First-principles data

DFT (r2SCAN) run on RuRh2Ga3 (P-3m1), neutral Rh vacancy (site 3 of 3), 36-atom cell finished: density of states within about 0.4 eV of the Fermi energy = 0.295 states/eV per atom